According to r2SCAN+rVV10, F/H-terminated GaN(10-10) (F on every top Ga, H on every top N) in which 4.1 N nm⁻² have each been exchanged for 3 F (0.99 nm² cell) (remark: from a provisional projection) has a mean ICOHP of the intact back bonds to N before the modification (lifted surface Ga bonded to 2 F of the added atoms) of -5.68 eV and a mean ICOHP of the intact back bonds to N after the modification (lifted surface Ga bonded to 2 F of the added atoms) of -4.70 eV. According to r2SCAN+rVV10, cubic TaN(100), initially unterminated, after 2.6 N/nm² were exchanged for 2 O each (0.77 nm² cell) (remark: a rebuilt layer, which a real surface needn't reach; from a provisional projection; r2SCAN+rVV10's magnetism here may be an artefact; the starting surface has a lower form) has a mean ICOHP of the intact back bonds to N before the modification (surface Ta bonded to 1 O of the added atoms) of -4.07 eV and a mean ICOHP of the intact back bonds to N after the modification (surface Ta bonded to 1 O of the added atoms) of -5.62 eV. At the r2SCAN+rVV10 level, initially clean ZrN(100) after adsorption of 4.8 S atoms per nm² (0.84 nm² cell) (remark: a rebuilt layer, which a real surface needn't reach; from a provisional projection) shows a mean ICOHP of the intact back bonds to N before the modification (surface Zr bonded to 1 S of the added atoms) of -3.69 eV and a mean ICOHP of the intact back bonds to N after the modification (surface Zr bonded to 1 S of the added atoms) of -3.50 eV. At the r2SCAN+rVV10 level, the β-Si3N4(0001) surface with OH and NH densities of 6.0 and 6.0 per nm², after 4.0 HCl per nm² were adsorbed (1.50 nm² cell) (remark: a rebuilt layer, which a real surface needn't reach; from a provisional projection; the starting surface has a lower form) shows a mean ICOHP of the intact back bonds to N before the modification (surface Si bonded to 1 Cl of the added atoms) of -8.11 eV and a mean ICOHP of the intact back bonds to N after the modification (surface Si bonded to 1 Cl of the added atoms) of -8.17 eV.